Computed values

- Fe$_3$Ni$_2$Au$_3$ [P2/m]: PET-OMat-S (machine-learned potential) volume 14.0 A^3/atom
- La$_2$B$_4$O$_8$BrCl [P1]: DFT-PBEsol (remark: doubtful) hole conductivity effective mass (directional harmonic mean) 2.183 mₑ
- MgAg$_2$Cd [Fm$\bar{3}$m], neutral cadmium-on-magnesium antisite, 32-site supercell: DFT-r2SCAN average outward movement of the atoms coordinating the defect site 0.017 Å, max. displacement of host atoms 0.017 Å
- CsRbH4P2O8 [Pm]: HSE06@PBE calculated electronic band gap 6.77 eV
- BiAs [C2/m], (100) surface, 10.8 Å film: DFT-PBEsol WF 4.31 eV
- TiO2 [P6222], (10-11) surface, 3.9 Å film: HSEsol ionization energy 8.58 eV; vs experiment: TiO2 (phase not stated): ionisation energy 7.3 eV
- monoclinic NaNiO$_2$(100), 10.0 Å thin film: HSE03 maximum local spin moment 0.919 μ_B
- Ta$_3$Ge$_2$Si$_4$(001) [C222], 13.2 Å thin film: DFT-PBEsol calculated electronic band gap 0.00 eV
- cubic Mg$_2$Sn(111), 11.8 Å thin film: SevenNet-0 (machine-learned potential) surface energy per unit area 0.49 J/m²
- HfSnO$_4$ [Cmmm]: PBE0@PBE calculated largest energy gap near the Fermi level 4.633 eV, calculated energy gap between occupied and unoccupied states 4.633 eV
- GeSi2C2Sn [I-4m2], (100) surface, 3.5 Å film: DFT-PBEsol calculated electronic band gap 0.20 eV
- PtTe(10$\bar{1}$0) [P6$_3$/mmc], 11.0 Å thin film: DFT-PBEsol WF 4.65 eV
- CaCoNiP2 [I-4m2]: DFT-PBEsol net spin moment 0.13 μB per atom
- Si$_3$H, sheet, Cl substitution at the outermost H sites: DFT-PBEsol ionization energy 5.66 eV
- 2H-WSSe [P6$_3$mc], sheet, 1-layer: DFT (LDA) energy of cleavage 0.23 J/m²
- AuCuSn$_8$(100) [C222], 10.0 Å thin film: revPBE WF 3.99 eV
- ZnIn$_2$S$_4$, sheet: DFT-PBE (remark: doubtful) WF 6.48 eV
- CoNiSi4 [P4/mmm]: SCAN D(E) averaged from about 0.4 eV below to about 0.4 eV above E$_F$ 0.172 states/eV per atom
- Hf$_2$ZrS$_2$Se$_4$ [Cm], selenium-site arsenic (site 4 of 4), 1/12 substitution: SevenNet-0+D3(BJ) (machine-learned potential) substitutional energy 1.67 eV
- W$_3$Mo$_5$ [Pmmm], neutral molybdenum-site vacancy (site 1 of 4), in the tungsten-rich limit, using a cell of 32 atoms: DFT-r2SCAN (remark: doubtful: it includes the strain energy of another functional's geometry) E$_f$ 3.36 eV
- BiSbSe3 [R3m], sheet, 2 layers: PBE+D3(BJ) energy of cleavage 0.41 J/m²
- Sn$_2$S$_3$Se [R$\bar{3}$m]: DFT (LDA) volume 23.1 A^3/atom
- Ir$_4$ZnAlB$_4$ [C2/m], neutral iridium-site vacancy (site 1 of 2), 30-site supercell: DFT-PBEsol (remark: doubtful: the average over energy may be far from the value at the Fermi level itself, and can even change the other way) D(E) averaged from about 0.4 eV below to about 0.4 eV above E$_F$ 0.224 states/eV per atom
- CoNi$_2$O$_3$ [P$\bar{3}$m1]: DFT-PBEsol net spin moment 0.86 μB per atom